First-principles data

Q: What does RPBE give for the hafnium zirconium titanium oxide Hf2ZrTiO8 in I-42m, #121 (remark: doubtful: it includes the strain energy of another functional's geometry)?
A: The formation energy is -3.1 eV/atom.

Task: estimate the r²SCAN result for the hafnium tantalum silicide HfTaSi2 in Cmmm, #65 (remark: doubtful: it includes the strain energy of another functional's geometry).
Answer: formation energy -0.3 eV/atom

Task: estimate the GGA-PBEsol result for the tantalum iridium silicide TaIrSi in Pnma, #62.
Answer: formation energy -0.9 eV/atom

Task: estimate the GGA-PBE result for ordered GaAs0.25Sb0.75 in P3m1, #156.
Answer: formation energy -0.2 eV/atom

Q: What does LAK give for cadmium chromate in I4_1/amd, #141 (remark: doubtful: it includes the strain energy of another functional's geometry)?
A: The formation energy is -1.7 eV/atom.

Task: estimate the GGA-PBE result for LuPb2AsS6 in P4/mmm, #123.
Answer: formation energy -0.4 eV/atom

Q: What does PET-OMat-S (machine-learned potential) give for ordered AlAs0.5Sb0.5 in R3m, #160?
A: The formation energy is -0.3 eV/atom.

Q: What does PET-OMat-S (machine-learned potential) give for the Mn-Co-Ga compound MnCoGa2 in P4/mmm, #123?
A: The formation energy is -0.2 eV/atom.

Q: What does MS2 give for the sodium tin oxide NaSnO3 in P4mm, #99 (remark: doubtful: it includes the strain energy of another functional's geometry)?
A: The formation energy is -1.2 eV/atom.

In the lab, NiSi (Pnma) shows a formation enthalpy of -83.9 kJ/mol (298 K).
Q: What does LDA give for NiSi in Pmmn (remark: doubtful: it includes the strain energy of another functional's geometry)?
A: The formation energy is -0.6 eV/atom.

Task: estimate the LDA result for the hafnium niobium silicide Hf3Nb3Si2 in R32, #155 (remark: doubtful: it includes the strain energy of another functional's geometry).
Answer: formation energy -0.3 eV/atom

Task: estimate the PET-OMat-S (machine-learned potential) result for Fe2PtNi9 in P4/mmm.
Answer: formation energy -0.1 eV/atom

Task: estimate the LDA result for InTaS2Se2 in Pm, #6 (remark: doubtful: it includes the strain energy of another functional's geometry).
Answer: formation energy -0.7 eV/atom

Task: estimate the PBE+D3 result for CuPt-ordered InP0.5As0.5 in R3m, #160 (remark: doubtful: it includes the strain energy of another functional's geometry).
Answer: formation energy -0.2 eV/atom

Task: estimate the GGA-PBEsol result for La2PtSiO6 in R-3, #148.
Answer: formation energy -2.5 eV/atom

Task: estimate the rev-vdW-DF2 result for MoSeTe in P63mc.
Answer: formation energy -0.4 eV/atom

Q: What does MACE-MPA-0 (machine-learned potential) give for the Mn-Fe-Ni compound MnFeNi6 in P4/mmm, #123?
A: The formation energy is -0.1 eV/atom.

Q: What does PET-MAD-S 1.6+D3(BJ) (machine-learned potential) give for Ca2PbSnF8 in P4mm?
A: The formation energy is -3.3 eV/atom.

Measurements on K2SnCl6 (Fm-3m) find a formation enthalpy of -362.9 kcal/mol (single crystal).
Q: What does GGA-PBEsol give for potassium hexachlorostannate in P2_1/c, #14?
A: The formation energy is -1.5 eV/atom.

Q: What does r²SCAN give for Fe5Pd2PtNi2 in P4mm?
A: The formation energy is -0.1 eV/atom.

Q: What does GGA-PBE give for Hf3NbO8 in Amm2 (remark: doubtful: it includes the strain energy of another functional's geometry)?
A: The formation energy is -3.2 eV/atom.

Task: estimate the LDA result for the lead hafnium sulfide Pb3Hf2S7 in I4/mmm, #139 (remark: doubtful: it includes the strain energy of another functional's geometry).
Answer: formation energy -1.1 eV/atom

In the lab, SnS (Pnma) shows a formation enthalpy of -25 kcal/mol (298 K).
Q: What does LDA give for beta-tin monosulfide in Cmcm, #63?
A: The formation energy is -0.6 eV/atom.

Task: estimate the vdW-DF-cx result for the titanium zirconium niobium silicide TiZr2NbSi4 in Pmm2, #25 (remark: doubtful: it includes the strain energy of another functional's geometry).
Answer: formation energy -0.5 eV/atom

Task: estimate the GGA-PBEsol result for the lanthanum yttrium aluminum oxide LaYAl2O6 in Fm-3m, #225.
Answer: formation energy -3.4 eV/atom

Task: estimate the GGA-PBE result for ordered HfS1.75Se0.25 in R3m, #160.
Answer: formation energy -1.5 eV/atom

Q: What does PET-OMat-S (machine-learned potential) give for ordered Ge0.4Si0.6 in R3m, #160?
A: The formation energy is 0.0 eV/atom.

Q: What does MACE-MPA-0 (machine-learned potential) give for CaZn2PAs in P3m1, #156?
A: The formation energy is -0.7 eV/atom.

Task: estimate the PBE+U result for the magnesium cobalt manganese oxide Mg2CoMnO5 in Ima2, #46.
Answer: formation energy -2.2 eV/atom

Task: estimate the PET-OMat-S (machine-learned potential) result for Sb4S3Te3 in Immm.
Answer: formation energy 0.1 eV/atom

Q: What does PW91 give for ordered Mg0.4Cd0.6Te in Imm2, #44 (remark: doubtful: it includes the strain energy of another functional's geometry)?
A: The formation energy is -0.6 eV/atom.

Q: What does r²SCAN give for ordered In0.375Al0.625P in Cm, #8 (remark: doubtful: it includes the strain energy of another functional's geometry)?
A: The formation energy is -0.6 eV/atom.